Simulation summary

At the r2SCAN+rVV10 level, Zn0.67Mg0.33O in the flat-layer P6_3/mmc-type hexagonal structure (planarity imposed), cation sites 2.08% occupied by Zr and 2.08% vacant for charge neutrality (σ = 0, single SQS configuration, Zn30Mg16ZrO48) (remark: not checked against measurements) shows an energy above the wurtzite phase of 18.3 meV per formula unit.
According to ωB97M-V/SMD//B3LYP-D4, the second intermediate in the aqueous cleavage of the Si-H bond of Si(OH)3-H by acid hydrolysis with H3O⁺ (3 further explicit waters, etchant at 1 mol/L, associative path; at this point: adduct) has a WBI of the Si–H bond to the leaving group of 0.83, an intrinsic atomic orbital (IAO) charge on the Si center of 1.65 e and a net atomic charge of the leaving H from IAO population analysis of -0.23 e.
At the RPBE level, Pt2 cluster adsorbed on clean RuO2(110) (lowest total energy among the structures sampled, no cluster-surface reaction) (remark: the same calculation in r2SCAN+rVV10 missed its lab check; the slab's magnetism may be an artefact) shows an Eb = [n E_adatom/slab − E_cluster/slab − (n − 1) E_slab]/n of 0.62 eV, a single-atom removal energy, referenced to an isolated adatom on the surface of 1.23 eV, a formation energy per atom relative to the bulk metal of 1.60 eV and an E_bind per atom, free-atom reference (positive = stable) of 3.22 eV.
At the harmonic transition-state theory on r2SCAN+rVV10//rev-vdW-DF2 level, the reaction Ir(MeCp)(cod)* + O* → Ir(cyclo[C(CH2)CHCHCHCH])(cod)* + OH* on Ir(111) precovered with 5.0 O per nm² (1.61 nm² cell, cod: 1,5-cyclooctadiene) (remark: the same calculation in rev-vdW-DF2 missed its lab check on clean surfaces' barriers; may be too fast, as any rise to the separated fragments isn't counted) shows a log10 of the forward rate constant in site⁻¹ s⁻¹ at 200 °C and unit coverages of -2.7, a log10 of the forward rate constant in site⁻¹ s⁻¹ at 300 °C and unit coverages of 0.0 and a log10 of the forward rate constant in site⁻¹ s⁻¹ at 400 °C and unit coverages of 2.0.
At the DFT-PBEsol level, single-atom Pt on H-saturated diamond(111) (one H per top-layer C) (remark: the same calculation in r2SCAN+rVV10 missed its lab check on barriers; it has partly or wholly broken a bond of the surface) shows a hopping diffusion barrier E_hop along the lowest-barrier direction of 1.520 eV.
According to DFT-r2SCAN, the Y–C complex (Y_{Al}–C_{O}) in α-aluminum(III) oxide [R-3c] (charge +3, C1 symmetry, local vibrational mode: the highest of 2, mainly a stretch of O-C) (remark: its lab check passed, but had no case like this) has a harmonic isotopic shift Δν relative to ¹²C on ¹³C labeling of the defect's C atom of -29.5 1/cm and a Δω_harm (¹⁶O → ¹⁸O at an O site 1.41 Å from the defect C) of -15.2 1/cm.
At the HSE06-D3(BJ)//r2SCAN+rVV10 level, the reaction SiH2Br2(g) → SiH2Br* + Br* (dissociative adsorption) at neighbouring atoms of two dimers in one row (bare Si and bare Si) on otherwise H-covered Si(001)-2×1 (2.36 nm² cell) (remark: r2SCAN+rVV10 missed its lab check on barriers; a barrierless path may exist) shows an Ea (relative to the adsorbed state) of -0.01 eV, a relative energy of the transition state (zero = separated reactants) of -0.70 eV, an activation energy of the reverse reaction of 2.19 eV and an overall activation energy, largest rise from any state to a later one of 0.00 eV.
At the PBE0-D3(BJ)/SMD//B3LYP-D4 with no outer waters and a literature proton hydration energy level, the aqueous half-reaction [WO2F(OH)(H2O)2] + e⁻ ⇌ [WOF(OH)3]⁻ + H2O (remark: the same calculation in ωB97M-V/SMD missed its lab check; the method's mean absolute error on like measurements is 0.38 V) shows a standard reduction potential vs. SHE of -0.61 V.
According to DFT-HSE06, the H–W complex (H_{i}–W_{Hf}) in ordered Hf0.5Zr0.5O2 [Pc] (spin-polarized, total moment 1 μB at charge state +2 and 2 μB at charge state +1, not the lowest-energy structure but a metastable one at charge state +2) (remark: the pair isn't bound at some charges; the host also self-traps holes; from an extrapolated curve; such barriers missed their lab check, and real ones can be far lower) has a hole capture barrier Eb (classical, CCD, initial charge state q = +1) of 1.36 eV.
According to PW6B95-D3(BJ)//ωB97X-D3(BJ), the product complex formed when Ta(N(CH3)2)5 is protonolyzed by H2O2 in the gas phase to Ta(N(CH3)2)4(OOH) and HN(CH3)2 (in the singlet electronic state) (remark: not checked against measurements) has a relative enthalpy at 298 K (vs. separated reactants) of -108.4 kJ/mol.
According to DFT-r2SCAN, an O atom (bonded to 2 In and 2 Zn; 3.66 Å from the defect) at interstitial H (charge -1; as a hydroxyl; nearest metals Zn at 2.5 Å, Zn at 2.5 Å, Zn at 2.5 Å, Zn at 2.6 Å and Zn at 3.1 Å) in amorphous In-Zn-O with In:Zn = 1:5 (remark: not checked against measurements; a learned potential made the glass; it may ionize in a larger cell; metals trap two of the electrons, and in HSE06 such forms are almost never as stable as charge +1; without the cell's charged background, about 0.2 eV higher per unit of positive charge; with the core hole its sign may differ) has an O 1s binding energy shift without final-state effects, relative to the O average in the defect-free film of 0.17 eV and a ΔEB(O 1s, initial state) with respect to the same site in the defect-free cell of 0.38 eV.
According to r2SCAN+rVV10 with HSE06 band edges, a Zr dopant on a Bi site (Zr_{Bi}) in rhombohedral dibismuth tritelluride [R-3m] (dopant-favourable growth limit, (Δμ_Zr, Δμ_Bi) = (-2.29, 0) eV with respect to the elements) (remark: not checked against measurements) has a formation energy E_f of the defect with charge +1 for a Fermi level at the top of the valence band of -0.10 eV and a defect formation energy E^f for a mid-gap Fermi level of 0.32 eV.
According to B3LYP-D4/C-PCM, the first-order saddle point for OH⁻-induced cleavage of the Ta-O bond of TaO(OH)2-OTaO(OH)2 (Ta2O5 cluster), in water (6 further explicit waters, etchant at 1 mol/L, hydrolysis; at this point: Ta-O breaks) has a Ta(central)–O(leaving) bond length of 3.096 Å and an imaginary frequency magnitude of 44 1/cm.
At the TASK on r2SCAN geometries level, BAs (space group F-43m) doped with Te to 2.3×10²¹ cm⁻³ (6.25% substitution of As) (regularly spaced neutral dopants, constrained to the pristine r2SCAN cell, no SO coupling) (remark: the same calculation in HSE06 missed its lab check) shows a calculated ΔEg on doping (host-like band edges) of -0.089 eV.
According to ωB97M-V/SMD//B3LYP-D4, the aqueous cleavage of the Si-O bond of Si(CH3)2-O in the ring Si(CH3)2O(SiH2O)3 (a cluster model of a low-k organosilicate) by HF with H3O⁺ (explicit solvation by 3 extra waters, 1 molar etchant in preassociated form, direct channel, not via an adduct) (remark: this method missed its lab check; the change with temperature is unreliable) has an overall free-energy barrier ΔG‡ (80 °C, largest climb from the reactants or any earlier minimum) of 98.4 kJ/mol and a log₁₀(k_TST/s⁻¹) per bond (80 °C, [preassociated etchant] = 1 M) of -1.7.
According to r2SCAN+rVV10, the planar-constrained layered hexagonal phase of AlN with 2.08% of the cations replaced by Ti and 2.08% of the anions by C (σ = 0, single SQS configuration, Al47TiCN47) (remark: not checked against measurements) has an a of 3.296 Å and a unit-cell parameter c of 4.145 Å.